Within DFT-r2SCAN, MoRhP2 (No. 194) is found to have an ε″ (interband, 0.5 eV) of 4.5, an ε″ (interband, 0.75 eV) of 5.6, an ε″ (interband, 1 eV) of 16, an ε″ (interband, 1.25 eV) of 26, an ε″ (interband, 1.5 eV) of 24 and an ε″ (interband, 2 eV) of 19.